Simulation summary

- LaSbSe (I4/mmm): DFT-PBEsol formation energy -1.53 eV atom⁻¹
- ZnMo3Ti4 (P4mm): DFT-r2SCAN formation energy -0.13 eV atom⁻¹